At the HSE level, Ca at the Y position paired with Si at the Y position in bixbyite yttrium sesquioxide (lowest-energy configuration for each charge state) (remark: the pair may not be bound; not checked against measurements) shows a trace of the relaxation volume tensor for q = -2, E_F at the VBM of 4.3 Å^3, an Ω_rel for q = -2 with E_F at the conduction-band minimum of -5.0 Å^3, a lowest (most negative or least positive) strain derivative of the formation energy among defect orientations, (001) biaxial tension, charge state -2, Fermi level at the valence band maximum of -64 meV/%, an upper bound over defect orientations of the formation energy change per unit tensile biaxial strain in the (001) plane, charge -2, Fermi level at VBM of -26 meV/%, a strain derivative of the defect formation energy for uniaxial stress along [110] (tensile strain positive), charge state -2, E_F at the VBM, minimum over defect orientations of -88 meV/% and an upper limit over orientations of the formation energy vs. tensile strain slope, uniaxial stress along [110], charge -2, Fermi energy at the valence band edge of 62 meV/%.
According to CCSD(T)//ωB97X-D3(BJ), the gas-phase ion-pair formation e⁻ + TeMe(NiPr2) → Te(NiPr2)⁺ + CH3⁻ + e⁻ (remark: not checked against measurements; a ground state's spin is unsure) has a 0 K thermochemical threshold energy of 9.04 eV.